| compound | space group | system | method | remark | result |
|---|---|---|---|---|---|
| cristobalite-type BPO4 | I-4, #82 | (O_P + P_O) defect complex, charge: 0 | r2SCAN meta-GGA | ends as another defect, in which an exchanged atom lies far from the site that it was given | formation energy of a pair of neighbouring anti-site defects 13.85 eV |
| Y8SiAs4S3 | R-3m, #166 | (0001) slab, outermost layer half a plane of Y, subsurface SiS3 and, on the other side, outermost layer half a plane of Y, subsurface 4 As | r2SCAN meta-GGA | - | mean surface energy γ 1.69 J m-2; mean tensile surface stress averaged over in-plane directions -0.5 N/m |
| SnGe2TeSe2 | Cmc21, #36 | - | r2SCAN+rVV10 | - | exfoliation energy 27.4 meV/Å²; E_exfol/atom 86 meV per atom; exfoliation energy E_exf with the layer frozen at its bulk geometry 33.6 meV/Å² |
| Ag2BeSnSe4 | I-4 | Cr on Sn's site, in the growth that favours it most | r2SCAN+rVV10 with HSE06 band edges | - | formation energy for EF in the middle of the band gap 1.28 eV |
| Mn3Co | I4/mmm | (114) surface, ending in Mn3Co over Mn3Co | r2SCAN meta-GGA | - | WF 4.55 eV |
| orthorhombic-I ZrO2 | Pbca | interstitial O, in the growth that favours it most | r2SCAN with HSE06 band edges | further charges may be stable | defect formation energy at the valence band maximum (q = 0) 2.98 eV; defect formation energy at the valence band maximum (q = -1) 5.63 eV; defect formation energy at the valence band maximum (q = -2) 7.57 eV |
| AlN | F-43m | Al on N's site | HSE06 hybrid DFT | further charges may be stable | (0/+1) defect level above the top of the valence band 3.63 eV; (0/+1) defect level below the bottom of the conduction band 0.93 eV; (-1/0) defect level above the top of the valence band 3.79 eV; (-1/0) defect level below the bottom of the conduction band 0.77 eV |
| inverse perovskite Sc3InN | - | (110) slab, outermost layer ScInN, subsurface 2 Sc | r2SCAN meta-GGA | - | WF 3.61 eV |
| ErCuS2 | Pnma, #62 | vacancy on the Cu sublattice | r2SCAN with HSE06 band edges | 4f levels left out | (-1/0) defect level above the top of the valence band 0.05 eV; (-1/0) defect level below the bottom of the conduction band 2.60 eV |
| alpha-Al2O3 | - | complex of a Zn substitutional on Al and a vacancy on the Al sublattice | r2SCAN meta-GGA | Zn_Al–v_Al(0) can rearrange into a lower defect; Zn_Al–v_Al can rearrange into a lower defect | (-1/0) defect level above the top of the valence band 0.77 eV |
| SrS2 | I4/mcm, #140 | Se substitutional on S | HSE06 hybrid DFT | - | (-1/0) defect level above the top of the valence band 2.06 eV; (-1/0) defect level below the bottom of the conduction band 0.29 eV; (-2/-1) defect level above the top of the valence band 2.25 eV; (-2/-1) defect level below the bottom of the conduction band 0.11 eV |
| zincblende InP | - | complex of a S substitutional on P and a vacancy on the P sublattice | HSE06 hybrid DFT | the host may rearrange around S_P–v_P(0) | association energy for n-type limit, EF = Ec (positive = bound) 0.41 eV; association energy for neutral defects (positive = bound) 0.81 eV |